Relaxed structures from a DFT study of B on Si's site at the Frank partial of vacancy type in Si (Fd-3m)

They can include metastable forms and reference structures, such as a clean host or a free molecule. Learned potentials proposed many of the starting structures, and made any amorphous part.

The defect in the dipole's cell (BSi615, charge -1), relaxed in r2SCAN:
616
Lattice="21.269 -20.057 -2.2998 19.0102 20.057 1.6686 0 0 15.3992" pbc="T T T"
Si 31.855 -7.034 -0.554
Si 34.035 -6.038 -0.59
Si 34.04 -3.643 -0.614
Si 29.593 -3.116 -0.617
Si 36.278 -2.786 -0.624
Si 23 -13.376 -0.361
Si 23.032 -11.022 -0.364
Si 29.714 -10.584 -0.446
Si 25.259 -10.143 -0.392
Si 25.295 -7.781 -0.39
Si 20.741 -7.29 -0.354
Si 27.48 -6.763 -0.426
Si 27.508 -4.381 -0.401
Si 18.595 -1.136 -0.36
Si 18.44 -17.276 -0.343
Si 20.713 -16.521 -0.349
Si 20.744 -14.17 -0.343
Si 16.184 -13.324 -0.306
Si 16.201 -10.962 -0.296
Si 18.483 -10.338 -0.33
Si 18.502 -8.019 -0.335
Si 14.018 -6.886 -0.294
Si 20.737 -4.983 -0.346
Si 14.036 -4.551 -0.328
Si 16.341 -4.17 -0.341
Si 22.937 -4.202 -0.349
Si 22.793 -1.922 -0.263
Si 11.759 -9.726 -0.198
Si 11.729 -7.336 -0.166
Si 7.36 -6.061 -0.087
Si 24.91 -1.11 -0.144
Si 24.897 1.157 -0.082
Si 7.393 -3.641 -0.044
Si 9.663 -2.89 -0.048
Si 2.82 -0.382 0.04
Si 7.313 0.44 0.129
Si 9.549 -0.349 0.241
Si 27.183 1.247 0.284
Si 30.702 0.375 1.072
Si 32.938 -0.419 1.199
Si 30.713 -3.855 1.33
Si 32.901 -2.855 1.307
Si 13.178 -1.369 1.28
Si 39.702 -0.378 1.3
Si 37.454 0.396 1.275
Si 30.714 -6.292 1.372
Si 15.456 -1.138 1.438
Si 30.623 2.898 1.357
Si 32.887 3.651 1.358
Si 32.921 6.068 1.402
Si 26.372 -13.246 1.537
Si 26.399 -10.868 1.526
Si 28.578 -9.863 1.485
Si 28.613 -7.472 1.481
Si 24.139 -7.096 1.541
Si 26.334 -3.731 1.541
Si 15.431 1.128 1.534
Si 28.553 7.336 1.481
Si 28.522 9.725 1.514
Si 21.864 -17.285 1.573
Si 24.122 -16.485 1.567
Si 17.321 -14.124 1.61
Si 24.144 -14.12 1.56
Si 19.598 -13.417 1.587
Si 19.629 -11.077 1.59
Si 21.884 -10.299 1.564
Si 15.107 -10.101 1.636
Si 21.912 -7.962 1.565
Si 15.107 -7.756 1.625
Si 17.396 -7.243 1.593
Si 17.418 -4.945 1.584
Si 24.158 -4.759 1.559
Si 19.636 -4.225 1.58
Si 12.966 -3.658 1.595
Si 19.607 -1.92 1.574
Si 21.748 -1.149 1.638
Si 17.54 1.949 1.611
Si 26.263 4.537 1.648
Si 26.268 6.874 1.612
Si 21.803 10.351 1.65
Si 24.086 10.968 1.615
Si 24.097 13.332 1.623
Si 12.835 -10.658 1.708
Si 21.69 1.15 1.686
Si 17.36 4.228 1.683
Si 23.953 4.171 1.668
Si 12.775 4.426 1.741
Si 19.561 5.003 1.674
Si 19.55 7.31 1.678
Si 14.993 7.811 1.715
Si 21.79 8.032 1.657
Si 15.023 10.171 1.714
Si 17.252 11.043 1.685
Si 17.28 13.396 1.68
Si 19.537 14.185 1.66
Si 19.564 16.537 1.666
Si 21.838 17.29 1.659
Si 8.415 -7.008 1.822
Si 10.658 -6.377 1.784
Si 10.662 -3.956 1.835
Si 26.239 -1.399 1.773
Si 23.833 1.901 1.792
Si 12.802 6.805 1.754
Si 10.564 10.614 1.769
Si 3.979 -3.556 1.909
Si 6.249 -2.805 1.898
Si 3.997 2.803 1.943
Si 10.693 3.15 1.933
Si 6.232 3.666 1.935
Si 6.242 6.062 1.91
Si 8.42 7.066 1.878
Si 6.197 -0.39 2.028
B 27.641 0.127 2.045
Si 3.96 0.408 1.978
Si 10.567 0.681 2.224
Si 29.456 -0.568 2.824
Si 12.605 -0.119 3.147
Si 34.074 0.403 3.137
Si 34.04 -3.642 3.232
Si 29.54 -3.061 3.222
Si 36.277 -2.786 3.224
Si 36.312 -0.392 3.188
Si 31.855 -7.036 3.291
Si 34.034 -6.038 3.259
Si 34.028 2.817 3.266
Si 36.298 3.568 3.257
Si 29.611 3.955 3.322
Si 31.863 7.009 3.343
Si 29.714 -10.584 3.403
Si 27.474 -6.772 3.413
Si 27.503 -4.395 3.422
Si 16.453 -1.901 3.384
Si 29.62 6.373 3.379
Si 18.439 -17.276 3.506
Si 20.712 -16.522 3.5
Si 20.744 -14.17 3.507
Si 22.999 -13.377 3.487
Si 16.182 -13.326 3.543
Si 23.031 -11.024 3.484
Si 18.481 -10.34 3.519
Si 25.257 -10.146 3.455
Si 18.5 -8.021 3.514
Si 25.291 -7.785 3.456
Si 20.739 -7.293 3.493
Si 20.733 -4.987 3.5
Si 14.035 -4.551 3.522
Si 16.341 -4.171 3.508
Si 22.933 -4.208 3.488
Si 18.595 -1.136 3.49
Si 18.544 1.164 3.542
Si 14.222 1.584 3.455
Si 27.318 3.576 3.547
Si 25.183 7.752 3.541
Si 25.176 10.099 3.531
Si 27.448 10.659 3.457
Si 16.2 -10.964 3.553
Si 14.018 -6.886 3.556
Si 22.765 -1.93 3.56
Si 24.874 -1.115 3.623
Si 20.687 1.933 3.606
Si 13.974 3.87 3.641
Si 20.654 4.239 3.596
Si 16.164 4.821 3.618
Si 22.874 4.952 3.589
Si 16.16 7.148 3.632
Si 22.891 7.25 3.579
Si 18.388 7.994 3.608
Si 18.404 10.327 3.606
Si 13.882 10.892 3.645
Si 20.659 11.094 3.58
Si 13.906 13.27 3.632
Si 20.684 13.434 3.581
Si 16.135 14.139 3.608
Si 22.962 14.135 3.556
Si 16.154 16.503 3.6
Si 18.414 17.301 3.593
Si 11.759 -9.726 3.651
Si 11.729 -7.337 3.684
Si 24.845 1.15 3.731
Si 27.143 1.245 3.673
Si 11.667 7.501 3.692
Si 11.701 9.893 3.686
Si 7.361 -6.062 3.763
Si 7.394 -3.641 3.806
Si 9.663 -2.89 3.802
Si 9.56 6.331 3.801
Si 2.82 -0.382 3.891
Si 0.573 0.394 3.865
Si 7.367 2.878 3.863
Si 9.549 3.897 3.852
Si 7.314 0.44 3.979
Si 9.55 -0.349 4.092
Si 30.647 0.35 4.844
Si 32.911 -0.415 5.01
Si 30.705 -3.848 5.142
Si 32.894 -2.851 5.146
Si 13.179 -1.369 5.13
Si 37.453 0.396 5.123
Si 30.71 -6.287 5.209
Si 39.701 -0.378 5.15
Si 30.603 2.886 5.204
Si 32.873 3.645 5.206
Si 28.577 -9.863 5.333
Si 28.611 -7.47 5.324
Si 15.457 -1.138 5.289
Si 32.918 6.064 5.25
Si 28.555 7.335 5.328
Si 21.863 -17.285 5.422
Si 24.121 -16.485 5.417
Si 24.144 -14.121 5.409
Si 19.595 -13.422 5.436
Si 26.371 -13.247 5.386
Si 19.625 -11.082 5.439
Si 26.399 -10.868 5.374
Si 21.878 -10.31 5.414
Si 21.899 -7.977 5.414
Si 17.397 -7.242 5.442
Si 24.124 -7.127 5.39
Si 17.42 -4.944 5.434
Si 24.124 -4.8 5.406
Si 19.639 -4.224 5.429
Si 26.31 -3.846 5.378
Si 12.966 -3.658 5.445
Si 19.614 -1.918 5.423
Si 15.431 1.128 5.385
Si 26.273 6.859 5.45
Si 28.522 9.725 5.364
Si 17.318 -14.127 5.459
Si 15.109 -10.099 5.486
Si 15.108 -7.754 5.475
Si 21.759 -1.149 5.483
Si 21.712 1.15 5.536
Si 17.539 1.948 5.463
Si 17.36 4.228 5.533
Si 23.951 4.179 5.516
Si 26.263 4.515 5.473
Si 19.561 5.003 5.524
Si 19.55 7.309 5.528
Si 21.791 8.032 5.507
Si 21.803 10.351 5.499
Si 17.253 11.043 5.536
Si 24.086 10.967 5.463
Si 24.097 13.331 5.473
Si 17.28 13.396 5.53
Si 19.537 14.185 5.51
Si 19.564 16.536 5.516
Si 21.839 17.289 5.509
Si 12.836 -10.655 5.558
Si 10.658 -6.378 5.634
Si 26.056 -1.562 5.569
Si 23.858 1.91 5.639
Si 12.775 4.425 5.591
Si 12.802 6.804 5.604
Si 14.993 7.81 5.565
Si 15.023 10.17 5.564
Si 10.564 10.613 5.616
Si 8.415 -7.009 5.671
Si 10.662 -3.957 5.684
Si 6.249 -2.806 5.748
Si 8.419 7.066 5.727
Si 3.979 -3.557 5.759
Si 27.671 0.151 5.799
Si 3.96 0.408 5.828
Si 3.997 2.803 5.792
Si 10.694 3.149 5.784
Si 6.232 3.666 5.784
Si 6.242 6.062 5.759
Si 6.197 -0.39 5.878
Si 10.569 0.681 6.075
Si 29.692 -0.661 6.768
Si 36.298 -0.391 7.028
Si 12.607 -0.119 6.998
Si 34.052 0.402 6.967
Si 31.852 -7.032 7.133
Si 34.033 -6.037 7.105
Si 34.036 -3.641 7.073
Si 29.581 -3.119 7.079
Si 36.274 -2.785 7.07
Si 34.022 2.816 7.112
Si 36.294 3.566 7.105
Si 16.457 -1.9 7.234
Si 29.619 3.963 7.173
Si 29.624 6.38 7.23
Si 31.866 7.013 7.192
Si 20.711 -16.523 7.349
Si 22.998 -13.379 7.337
Si 23.03 -11.026 7.334
Si 29.713 -10.583 7.251
Si 25.258 -10.149 7.305
Si 25.29 -7.789 7.306
Si 20.737 -7.294 7.345
Si 27.479 -6.779 7.265
Si 27.505 -4.401 7.28
Si 22.931 -4.209 7.343
Si 18.6 -1.136 7.339
Si 14.225 1.584 7.306
Si 27.448 10.658 7.307
Si 18.437 -17.277 7.354
Si 20.743 -14.172 7.356
Si 16.184 -13.325 7.393
Si 16.199 -10.963 7.403
Si 18.481 -10.341 7.37
Si 18.498 -8.021 7.364
Si 14.019 -6.885 7.406
Si 20.731 -4.987 7.352
Si 14.037 -4.55 7.372
Si 16.343 -4.17 7.358
Si 22.755 -1.93 7.419
Si 18.551 1.164 7.39
Si 27.318 3.662 7.422
Si 20.657 4.238 7.446
Si 22.875 4.954 7.44
Si 22.893 7.251 7.428
Si 25.186 7.745 7.385
Si 25.178 10.094 7.377
Si 20.66 11.094 7.43
Si 20.684 13.433 7.431
Si 22.963 14.134 7.406
Si 16.154 16.503 7.448
Si 18.413 17.3 7.443
Si 11.76 -9.724 7.501
Si 11.73 -7.335 7.534
Si 24.864 -1.113 7.498
Si 20.696 1.932 7.452
Si 13.976 3.87 7.492
Si 16.166 4.82 7.469
Si 16.161 7.148 7.483
Si 11.666 7.502 7.541
Si 18.389 7.993 7.458
Si 11.701 9.893 7.534
Si 18.405 10.326 7.456
Si 13.882 10.892 7.494
Si 13.906 13.27 7.48
Si 16.135 14.139 7.457
Si 7.361 -6.063 7.613
Si 24.843 1.152 7.59
Si 7.393 -3.642 7.656
Si 9.663 -2.891 7.652
Si 2.82 -0.382 7.74
Si 0.573 0.393 7.714
Si 27.123 1.371 7.708
Si 7.367 2.878 7.713
Si 9.548 3.898 7.702
Si 9.56 6.331 7.651
Si 7.313 0.44 7.829
Si 9.549 -0.349 7.941
Si 30.721 0.359 8.756
Si 32.957 -0.421 8.88
Si 30.726 -3.873 9.01
Si 32.908 -2.858 9
Si 13.184 -1.369 8.98
Si 39.697 -0.378 8.996
Si 37.447 0.395 8.967
Si 30.718 -6.304 9.065
Si 15.463 -1.138 9.14
Si 30.615 2.898 9.058
Si 32.883 3.649 9.057
Si 32.92 6.068 9.101
Si 26.371 -13.248 9.236
Si 26.399 -10.87 9.225
Si 28.578 -9.866 9.184
Si 28.612 -7.475 9.178
Si 24.125 -7.128 9.241
Si 26.313 -3.848 9.234
Si 15.438 1.128 9.235
Si 28.556 7.339 9.181
Si 28.523 9.727 9.215
Si 21.862 -17.286 9.272
Si 24.121 -16.486 9.267
Si 17.319 -14.125 9.31
Si 24.144 -14.122 9.259
Si 19.597 -13.421 9.286
Si 19.625 -11.082 9.29
Si 21.879 -10.31 9.264
Si 15.108 -10.099 9.336
Si 21.899 -7.977 9.265
Si 15.108 -7.754 9.325
Si 17.397 -7.242 9.293
Si 17.42 -4.944 9.284
Si 24.124 -4.801 9.259
Si 19.638 -4.224 9.281
Si 12.968 -3.658 9.295
Si 19.612 -1.918 9.277
Si 21.754 -1.148 9.343
Si 17.549 1.947 9.313
Si 26.268 6.886 9.314
Si 21.804 10.35 9.35
Si 24.089 10.961 9.314
Si 24.098 13.327 9.322
Si 12.836 -10.655 9.408
Si 26.066 -1.563 9.433
Si 21.706 1.152 9.391
Si 17.363 4.227 9.383
Si 23.95 4.181 9.368
Si 12.775 4.426 9.44
Si 26.256 4.552 9.352
Si 19.565 5.001 9.376
Si 19.552 7.308 9.378
Si 14.993 7.811 9.415
Si 21.793 8.031 9.358
Si 15.023 10.171 9.413
Si 17.253 11.043 9.385
Si 17.28 13.396 9.379
Si 19.537 14.185 9.36
Si 19.564 16.536 9.365
Si 21.838 17.289 9.358
Si 8.415 -7.008 9.522
Si 10.659 -6.377 9.485
Si 10.663 -3.956 9.534
Si 23.85 1.912 9.498
Si 12.802 6.805 9.454
Si 10.562 10.616 9.463
Si 3.979 -3.558 9.607
Si 6.249 -2.806 9.598
Si 3.996 2.803 9.642
Si 10.693 3.15 9.633
Si 6.231 3.665 9.634
Si 6.242 6.062 9.609
Si 8.419 7.066 9.576
Si 6.196 -0.39 9.728
Si 27.678 0.143 9.727
Si 3.959 0.408 9.677
Si 10.568 0.681 9.924
Si 29.714 -0.665 10.636
Si 12.607 -0.118 10.845
Si 34.079 0.404 10.832
Si 34.045 -3.644 10.929
Si 29.589 -3.127 10.933
Si 36.28 -2.786 10.922
Si 36.315 -0.392 10.884
Si 31.857 -7.039 10.99
Si 34.036 -6.04 10.957
Si 34.029 2.818 10.965
Si 36.299 3.567 10.955
Si 29.62 3.96 11.03
Si 31.867 7.013 11.044
Si 29.713 -10.583 11.104
Si 27.481 -6.779 11.118
Si 27.508 -4.401 11.136
Si 16.461 -1.899 11.087
Si 29.624 6.379 11.081
Si 18.439 -17.277 11.206
Si 20.713 -16.522 11.2
Si 20.744 -14.171 11.207
Si 22.999 -13.378 11.188
Si 16.184 -13.325 11.243
Si 23.031 -11.025 11.185
Si 18.481 -10.34 11.22
Si 25.258 -10.149 11.156
Si 18.499 -8.021 11.215
Si 25.292 -7.788 11.158
Si 20.738 -7.293 11.195
Si 20.733 -4.986 11.203
Si 14.038 -4.55 11.222
Si 16.343 -4.169 11.209
Si 22.934 -4.208 11.197
Si 18.605 -1.136 11.197
Si 18.557 1.164 11.245
Si 14.224 1.585 11.152
Si 25.178 10.095 11.235
Si 27.448 10.658 11.158
Si 16.2 -10.962 11.253
Si 14.019 -6.885 11.256
Si 22.761 -1.928 11.274
Si 20.703 1.932 11.314
Si 27.319 3.661 11.285
Si 13.975 3.871 11.34
Si 20.659 4.237 11.299
Si 16.165 4.821 11.317
Si 22.878 4.952 11.296
Si 16.16 7.149 11.332
Si 22.894 7.25 11.281
Si 25.186 7.745 11.254
Si 18.389 7.994 11.307
Si 18.405 10.327 11.305
Si 13.881 10.893 11.343
Si 20.66 11.094 11.279
Si 13.905 13.271 11.328
Si 20.684 13.434 11.28
Si 16.134 14.14 11.306
Si 22.963 14.134 11.255
Si 16.152 16.504 11.295
Si 18.412 17.301 11.291
Si 11.759 -9.725 11.352
Si 11.73 -7.335 11.384
Si 24.87 -1.11 11.363
Si 24.841 1.155 11.45
Si 11.666 7.503 11.39
Si 11.699 9.895 11.382
Si 7.361 -6.061 11.463
Si 7.393 -3.641 11.505
Si 9.663 -2.89 11.501
Si 9.559 6.332 11.501
Si 2.818 -0.382 11.589
Si 0.568 0.393 11.563
Si 27.119 1.376 11.624
Si 7.367 2.878 11.562
Si 9.548 3.898 11.551
Si 7.313 0.44 11.679
Si 9.549 -0.349 11.791
Si 30.729 0.363 12.615
Si 32.963 -0.421 12.734
Si 13.179 -1.368 12.828
Si 37.45 0.395 12.826
Si 30.719 -6.303 12.917
Si 30.732 -3.872 12.866
Si 32.913 -2.857 12.851
Si 39.699 -0.378 12.851
Si 30.619 2.897 12.914
Si 32.886 3.649 12.909
Si 28.577 -9.862 13.036
Si 28.612 -7.469 13.034
Si 15.457 -1.137 12.987
Si 32.921 6.067 12.952
Si 28.554 7.336 13.033
Si 21.863 -17.285 13.122
Si 24.122 -16.485 13.117
Si 24.144 -14.12 13.11
Si 19.597 -13.42 13.136
Si 26.372 -13.246 13.087
Si 19.626 -11.081 13.14
Si 26.399 -10.868 13.077
Si 21.88 -10.308 13.114
Si 21.902 -7.975 13.115
Si 17.398 -7.242 13.143
Si 24.128 -7.124 13.092
Si 17.422 -4.943 13.134
Si 24.13 -4.796 13.113
Si 19.641 -4.222 13.132
Si 26.318 -3.839 13.09
Si 12.966 -3.657 13.144
Si 19.625 -1.916 13.132
Si 15.431 1.129 13.083
Si 28.522 9.725 13.064
Si 17.32 -14.125 13.16
Si 15.107 -10.101 13.186
Si 15.108 -7.755 13.175
Si 21.772 -1.148 13.206
Si 17.539 1.949 13.159
Si 17.361 4.228 13.232
Si 23.958 4.176 13.222
Si 26.271 4.516 13.239
Si 19.562 5.003 13.225
Si 26.273 6.861 13.177
Si 19.55 7.31 13.228
Si 21.791 8.032 13.208
Si 21.803 10.351 13.199
Si 17.252 11.044 13.234
Si 24.086 10.968 13.165
Si 24.097 13.331 13.172
Si 17.279 13.397 13.228
Si 19.537 14.185 13.209
Si 19.563 16.537 13.214
Si 21.838 17.289 13.207
Si 12.834 -10.659 13.258
Si 10.658 -6.377 13.334
Si 26.073 -1.555 13.301
Si 21.724 1.151 13.251
Si 12.775 4.426 13.289
Si 12.801 6.806 13.303
Si 14.993 7.811 13.264
Si 15.022 10.172 13.263
Si 10.564 10.612 13.316
Si 8.415 -7.008 13.371
Si 10.662 -3.956 13.384
Si 6.249 -2.805 13.447
Si 23.873 1.907 13.374
Si 8.419 7.067 13.428
Si 3.978 -3.556 13.457
Si 3.959 0.408 13.526
Si 3.996 2.803 13.492
Si 10.693 3.15 13.483
Si 6.231 3.666 13.484
Si 6.242 6.062 13.459
Si 6.196 -0.39 13.577
Si 27.666 0.162 13.656
Si 10.567 0.681 13.773
Si 29.722 -0.653 14.488
Si 36.307 -0.391 14.74
Si 12.606 -0.119 14.695
Si 34.066 0.401 14.696
Si 34.03 2.817 14.817
Si 36.3 3.567 14.806
Si 16.453 -1.901 14.933
Si 29.609 3.952 14.882
Si 29.617 6.371 14.93
Si 31.861 7.008 14.894
Si 14.222 1.585 15.003
Si 27.448 10.659 15.008
Si 18.543 1.164 15.088
Si 20.656 4.239 15.146
Si 22.876 4.951 15.144
Si 22.892 7.249 15.13
Si 25.183 7.754 15.096
Si 25.176 10.101 15.081
Si 20.659 11.095 15.129
Si 20.684 13.434 15.13
Si 22.962 14.135 15.105
Si 16.153 16.503 15.149
Si 18.413 17.3 15.143
Si 20.684 1.934 15.152
Si 27.326 3.55 15.167
Si 13.974 3.871 15.19
Si 16.164 4.821 15.167
Si 16.16 7.149 15.181
Si 11.666 7.502 15.241
Si 18.387 7.994 15.157
Si 11.7 9.894 15.236
Si 18.404 10.327 15.155
Si 13.882 10.893 15.194
Si 13.906 13.27 15.181
Si 16.135 14.139 15.157
Si 0.573 0.394 15.414
Si 7.367 2.878 15.412
Si 9.548 3.898 15.401
Si 9.56 6.331 15.351
